{"formula": "second transition state in the aqueous cleavage of the Si-N bond of Si(NH2)2-NH in the ring Si(NH2)2NH(SiH2NH)3 (a cluster model of silicon nitride) by HF", "case": "3 further explicit waters, etchant at 1 mol/L, associative path; at this point: 2 H transfers", "xc": "B3LYP-D4/C-PCM", "interatomic distance r(Si-N) for the bond to the departing group [angstrom]": 1.857, "magnitude of the imaginary frequency ν‡ [cm^-1]": 849}
{"formula": "first intermediate in the aqueous cleavage of the Si-N bond of Si(NH2)3-NH2 (a cluster model of silicon nitride) by F⁻ with NH4⁺", "case": "3 further explicit waters, etchant at 1 mol/L, its parts already together, associative path; at this point: adduct", "xc": "B3LYP-D4/C-PCM", "interatomic distance r(Si-N) for the bond to the departing group [angstrom]": 1.757, "interatomic distance between Si and F in the new bond [angstrom]": 1.722, "bond angle between the newly attached and departing groups [deg]": 92}
{"formula": "the second intermediate in the aqueous cleavage of the Si-N bond of Si(NH2)3-NHSiH3 (a cluster model of silicon nitride) by water (helped by H3PO4)", "case": "3 further explicit waters, etchant at 1 mol/L, associative path; at this point: adduct", "xc": "B3LYP-D4/C-PCM", "interatomic distance r(Si-N) for the bond to the departing group [angstrom]": 1.716, "interatomic distance between Si and O in the new bond [angstrom]": 1.897, "bond angle between the newly attached and departing groups [deg]": 88}
{"formula": "the first intermediate in the aqueous cleavage of the Si-N bond of Si(OH)3-N(SiH3)2 (a cluster model of silicon nitride) by water (helped by ethylenediamine)", "case": "3 further explicit waters, etchant at 1 mol/L, associative path; at this point: adduct", "xc": "B3LYP-D4/C-PCM", "interatomic distance r(Si-N) for the bond to the departing group [angstrom]": 1.775}
{"formula": "third intermediate in the aqueous cleavage of the Si-N bond of Si(NHSiH3)(OH)2-NHSiH3 (a cluster model of silicon nitride) by acid hydrolysis with H3O⁺", "case": "3 further explicit waters, etchant at 1 mol/L, associative path; at this point: adduct", "xc": "B3LYP-D4/C-PCM", "interatomic distance r(Si-N) for the bond to the departing group [angstrom]": 1.991}
{"formula": "gaseous Si(NsBu2)⁺", "case": "singlet, cation of: (di-sec-butylamido)silicon", "xc": "ωB97X-D3(BJ)", "R_Si–N [angstrom]": 1.652}
{"formula": "TS1 for Si–N bond cleavage in Si(NHSiH₃)₂(OH)–NHSiH₃ (silicon nitride cluster model) by OH⁻ in water", "case": "3 further explicit waters, etchant at 1 mol/L, associative path; at this point: Si-O forms", "xc": "B3LYP-D4/C-PCM", "interatomic distance r(Si-N) for the bond to the departing group [angstrom]": 1.725, "magnitude of the imaginary frequency ν‡ [cm^-1]": 138, "length of the forming Si–O bond [angstrom]": 2.491, "∠(incoming group···central atom–leaving group) [deg]": 81}
{"formula": "second transition state in the aqueous cleavage of the Si-N bond of Si(NH2)3-NH2 (a cluster model of silicon nitride) by water (helped by ethylenediamine)", "case": "3 further explicit waters, etchant at 1 mol/L, associative path; at this point: H transfer", "xc": "B3LYP-D4/C-PCM", "interatomic distance r(Si-N) for the bond to the departing group [angstrom]": 1.920, "magnitude of the imaginary frequency ν‡ [cm^-1]": 1012}
{"formula": "seventh transition state in the aqueous cleavage of the Si-N bond of Si(NH2)3-NHSiH3 (a cluster model of silicon nitride) by water (helped by H2SO4)", "case": "3 further explicit waters, etchant at 1 mol/L, its parts already together, associative path; at this point: Si-N breaks", "xc": "B3LYP-D4/C-PCM", "interatomic distance r(Si-N) for the bond to the departing group [angstrom]": 2.814, "magnitude of the imaginary frequency ν‡ [cm^-1]": 84}
{"formula": "second intermediate in the aqueous cleavage of the Si-N bond of SiF3-N(SiH3)2 (a cluster model of silicon nitride) by water", "case": "3 further explicit waters, in pure water, associative path; at this point: adduct", "xc": "B3LYP-D4/C-PCM", "interatomic distance r(Si-N) for the bond to the departing group [angstrom]": 1.986, "interatomic distance between Si and O in the new bond [angstrom]": 1.641, "bond angle between the newly attached and departing groups [deg]": 88}
{"formula": "first transition state in the aqueous cleavage of the Si-N bond of Si(NHSiH3)(OH)2-NHSiH3 (a cluster model of silicon nitride) by water", "case": "3 further explicit waters, in pure water, associative path; at this point: Si-O forms and 2 H transfers", "xc": "B3LYP-D4/C-PCM", "interatomic distance r(Si-N) for the bond to the departing group [angstrom]": 1.776, "magnitude of the imaginary frequency ν‡ [cm^-1]": 724, "length of the forming Si–O bond [angstrom]": 1.839, "∠(incoming group···central atom–leaving group) [deg]": 88}
{"formula": "third activated complex formed as the OH⁻ ion breaks the Si–N bond of Si(NH₂)₃-NH₂ (a cluster mimicking silicon nitride) in aqueous solution", "case": "3 further explicit waters, etchant at 1 mol/L, associative path; at this point: Si-N breaks and H transfer", "xc": "B3LYP-D4/C-PCM", "interatomic distance r(Si-N) for the bond to the departing group [angstrom]": 2.378, "magnitude of the imaginary frequency ν‡ [cm^-1]": 117}
{"formula": "third intermediate in the aqueous cleavage of the Si-N bond of Si(OH)3-NHBH2 (a cluster model of SiBN) by HF with H3O⁺", "case": "3 further explicit waters, etchant at 1 mol/L, its parts already together, associative path; at this point: adduct", "xc": "B3LYP-D4/C-PCM", "interatomic distance r(Si-N) for the bond to the departing group [angstrom]": 2.099, "interatomic distance between Si and F in the new bond [angstrom]": 1.679, "bond angle between the newly attached and departing groups [deg]": 179}
{"formula": "intermediate in the aqueous cleavage of the Si-N bond of Si(OPO(OH)2)(OH)2-NHSiH3 (a cluster model of nitride in phosphoric acid) by OH⁻", "case": "3 further explicit waters, etchant at 1 mol/L, associative path; at this point: adduct", "xc": "B3LYP-D4/C-PCM", "interatomic distance r(Si-N) for the bond to the departing group [angstrom]": 2.019}
{"formula": "the first transition state in the aqueous cleavage of the Si-N bond of Si(NH2)(OH)2-NHSiH3 (a cluster model of silicon nitride) by H3PO4", "case": "3 further explicit waters, etchant at 1 mol/L, associative path; at this point: Si-O forms", "xc": "B3LYP-D4/C-PCM", "interatomic distance r(Si-N) for the bond to the departing group [angstrom]": 1.696, "magnitude of the imaginary frequency ν‡ [cm^-1]": 44, "length of the forming Si–O bond [angstrom]": 2.644, "∠(incoming group···central atom–leaving group) [deg]": 78}
{"formula": "the third transition state in the aqueous cleavage of the Si-N bond of Si(NH2)3-NHSiH3 (a cluster model of silicon nitride) by HF", "case": "3 further explicit waters, etchant at 1 mol/L, associative path; at this point: H transfer", "xc": "B3LYP-D4/C-PCM", "interatomic distance r(Si-N) for the bond to the departing group [angstrom]": 2.023, "magnitude of the imaginary frequency ν‡ [cm^-1]": 612}
{"formula": "third intermediate in the aqueous cleavage of the Si-N bond of SiF3-NH2 (a cluster model of silicon nitride) by F⁻", "case": "3 further explicit waters, etchant at 1 mol/L, associative path; at this point: adduct", "xc": "B3LYP-D4/C-PCM", "interatomic distance r(Si-N) for the bond to the departing group [angstrom]": 1.973, "interatomic distance between Si and O in the new bond [angstrom]": 1.750, "bond angle between the newly attached and departing groups [deg]": 89}
{"formula": "the first transition state in the aqueous cleavage of the Si-N bond of Si(NH2)3-NHCH3 (a cluster model of SiCN) by acid hydrolysis with H3O⁺", "case": "3 further explicit waters, etchant at 1 mol/L, associative path; at this point: Si-O forms", "xc": "B3LYP-D4/C-PCM", "interatomic distance r(Si-N) for the bond to the departing group [angstrom]": 1.915, "magnitude of the imaginary frequency ν‡ [cm^-1]": 113, "length of the forming Si–O bond [angstrom]": 2.364, "∠(incoming group···central atom–leaving group) [deg]": 171}
{"formula": "gaseous Si(NEt2)", "case": "name: (diethylamido)silicon", "xc": "ωB97X-D3(BJ)", "R_Si–N [angstrom]": 1.705}
{"formula": "sixth transition state in the aqueous cleavage of the Si-N bond of Si(NH2)(OH)2-NH2 (a cluster model of silicon nitride) by OH⁻", "case": "3 further explicit waters, etchant at 1 mol/L, associative path; at this point: Si-N breaks", "xc": "B3LYP-D4/C-PCM", "interatomic distance r(Si-N) for the bond to the departing group [angstrom]": 2.343, "magnitude of the imaginary frequency ν‡ [cm^-1]": 169}
{"formula": "fourth intermediate in the aqueous cleavage of the Si-N bond of Si(NH2)3-NH2 (a cluster model of silicon nitride) by H3PO4 with H3O⁺", "case": "3 further explicit waters, etchant at 1 mol/L, its parts already together, associative path; at this point: adduct", "xc": "B3LYP-D4/C-PCM", "interatomic distance r(Si-N) for the bond to the departing group [angstrom]": 1.944}
{"formula": "third transition state in the aqueous cleavage of the Si-N bond of Si(NH2)2(OH)-NHSiH3 (a cluster model of silicon nitride) by HF with acetic acid", "case": "3 further explicit waters, etchant at 1 mol/L, its parts already together, associative path; at this point: Si-O forms", "xc": "B3LYP-D4/C-PCM", "interatomic distance r(Si-N) for the bond to the departing group [angstrom]": 1.738, "magnitude of the imaginary frequency ν‡ [cm^-1]": 73, "length of the forming Si–O bond [angstrom]": 2.398, "∠(incoming group···central atom–leaving group) [deg]": 174}
{"formula": "second intermediate (IM2) in Si-N bond cleavage by HF(aq) in silicon nitride modeled as the cluster Si(NH₂)₂F-NHSiH₃", "case": "2 further explicit waters, etchant at 1 mol/L, associative path; at this point: adduct", "xc": "B3LYP-D4/C-PCM", "interatomic distance r(Si-N) for the bond to the departing group [angstrom]": 1.783, "interatomic distance between Si and O in the new bond [angstrom]": 1.746, "bond angle between the newly attached and departing groups [deg]": 92}
{"formula": "third intermediate in the aqueous cleavage of the Si-N bond of Si(OH)3-NH2 (a cluster model of silicon nitride) by F⁻", "case": "3 further explicit waters, etchant at 1 mol/L, associative path; at this point: adduct", "xc": "B3LYP-D4/C-PCM", "interatomic distance r(Si-N) for the bond to the departing group [angstrom]": 2.015, "interatomic distance between Si and F in the new bond [angstrom]": 1.737, "bond angle between the newly attached and departing groups [deg]": 172}
{"formula": "first transition state in the aqueous cleavage of the Si-N bond of Si(NH2)3-NHSiH3 (a cluster model of silicon nitride) by acid hydrolysis with H3O⁺", "case": "3 further explicit waters, etchant at 1 mol/L, associative path; at this point: Si-O forms", "xc": "B3LYP-D4/C-PCM", "interatomic distance r(Si-N) for the bond to the departing group [angstrom]": 1.703, "magnitude of the imaginary frequency ν‡ [cm^-1]": 105, "length of the forming Si–O bond [angstrom]": 2.444, "∠(incoming group···central atom–leaving group) [deg]": 84}
{"formula": "first transition state for H₃PO₄-assisted hydrolysis of the Si–N bond in the silicon nitride cluster model Si(NHSiH₃)₂F-NHSiH₃ in aqueous solution", "case": "3 further explicit waters, etchant at 1 mol/L, associative path; at this point: Si-O forms", "xc": "B3LYP-D4/C-PCM", "remark": "the vibrations don't confirm a saddle", "interatomic distance r(Si-N) for the bond to the departing group [angstrom]": 1.722, "magnitude of the imaginary frequency ν‡ [cm^-1]": 30, "length of the forming Si–O bond [angstrom]": 2.695, "∠(incoming group···central atom–leaving group) [deg]": 76}
{"formula": "third intermediate in the aqueous cleavage of the Si-N bond of Si(NH2)2F-N(SiH3)2 (a cluster model of silicon nitride) by H3PO4", "case": "3 further explicit waters, etchant at 1 mol/L, associative path; at this point: adduct", "xc": "B3LYP-D4/C-PCM", "interatomic distance r(Si-N) for the bond to the departing group [angstrom]": 1.791}
{"formula": "first intermediate in the aqueous cleavage of the Si-N bond of Si(OH)3-NHCH3 (a cluster model of SiCN) by F⁻", "case": "3 further explicit waters, etchant at 1 mol/L, associative path; at this point: adduct", "xc": "B3LYP-D4/C-PCM", "interatomic distance r(Si-N) for the bond to the departing group [angstrom]": 1.751, "interatomic distance between Si and F in the new bond [angstrom]": 1.820, "bond angle between the newly attached and departing groups [deg]": 87}
{"formula": "third transition state in the aqueous cleavage of the Si-N bond of SiF3-N(SiH3)2 (a cluster model of silicon nitride) by F⁻ with NH4⁺", "case": "3 further explicit waters, etchant at 1 mol/L, its parts already together, associative path; at this point: H transfer", "xc": "B3LYP-D4/C-PCM", "interatomic distance r(Si-N) for the bond to the departing group [angstrom]": 1.888, "magnitude of the imaginary frequency ν‡ [cm^-1]": 1072}
{"formula": "the first transition state in the aqueous cleavage of the Si-N bond of Si(NHSiH3)(NH2)2-NH2 (a cluster model of silicon nitride) by water (helped by H3PO4)", "case": "3 further explicit waters, etchant at 1 mol/L, associative path; at this point: Si-O forms", "xc": "B3LYP-D4/C-PCM", "interatomic distance r(Si-N) for the bond to the departing group [angstrom]": 1.738, "magnitude of the imaginary frequency ν‡ [cm^-1]": 118, "length of the forming Si–O bond [angstrom]": 2.376, "∠(incoming group···central atom–leaving group) [deg]": 83}
{"formula": "fourth transition state in the aqueous cleavage of the Si-N bond of Si(NH2)(OH)2-N(SiH3)2 (a cluster model of silicon nitride) by acid hydrolysis with H3O⁺", "case": "3 further explicit waters, etchant at 1 mol/L, associative path; at this point: Si-N breaks", "xc": "B3LYP-D4/C-PCM", "interatomic distance r(Si-N) for the bond to the departing group [angstrom]": 2.387, "magnitude of the imaginary frequency ν‡ [cm^-1]": 184}
{"formula": "first saddle point on the reaction path for Si–N bond breaking by water with H₃PO₄ assistance in the water-solvated SiCN model cluster Si(CH₃)(OH)₂-NHSiH₃", "case": "3 further explicit waters, etchant at 1 mol/L, associative path; at this point: Si-O forms", "xc": "B3LYP-D4/C-PCM", "interatomic distance r(Si-N) for the bond to the departing group [angstrom]": 1.917, "magnitude of the imaginary frequency ν‡ [cm^-1]": 90, "length of the forming Si–O bond [angstrom]": 2.286, "∠(incoming group···central atom–leaving group) [deg]": 175}